{"formula": "Q³ α-cristobalite SiO2(101) surface (4.9 SiOH nm⁻²)", "case": "band of the O-H stretch of hydrogen-bonded OH bonded to Ta (one mode per cell) at the reacting site after the step Ta-O-H* + HfCl4 → Ta-O-HfCl3* + HCl (earlier: TaCl5 binds at O-H and loses Cl as HCl, then H2O replaces the grafted group's Cl with OH, releasing HCl (four times)), slab model with a cell area of 1.6 nm²", "xc": "rev-vdW-DF2", "remark": "not checked against measurements; the product may have lower forms", "out-of-plane IR intensity per cell [km/mol]": 100}